First-principles data

tetragonal SnZr₂ (I4/mmm, No. 139) by PET-MAD-S 1.6 (machine-learned potential) -> θ_D from elastic constants 301.2 K
orthorhombic Li₂Rb₂S₄Zr (C222, No. 21) by TASK -> m_h* (harmonic average over directions) 1.331 m_0